V2SiS4 (space group Fd-3m) | r²SCAN | density 3.48 g/cm³ | energy above competing phases 67 meV/atom | cohesive energy 4.72 eV/atom
ordered Hf0.25Zr0.25Ti0.5Mn2 (space group Cm) | r²SCAN | volume 15.4 Å³/atom
B2O4V (space group Pccn) | r2SCAN+DMFT at 600 K, paramagnetic | largest instantaneous local moment along one axis by DMFT 3.02 μB | paramagnet's largest lasting local moment along one axis by DMFT 2.97 μB | gap of the paramagnet by DMFT 3.9 eV
F2NReSeY (space group R-3m) | r2SCAN+rVV10 | volume 17.3 Å³/atom